Formula  Symmetry  Case  Functional  Mean atomic volume [Å³/atom]
VCuO3  Im-3  -2% biaxial strain in the (001) plane  SevenNet-l3i5 (machine-learned potential)  10
BAlPSb  P-4m2  -  r2SCAN meta-GGA  19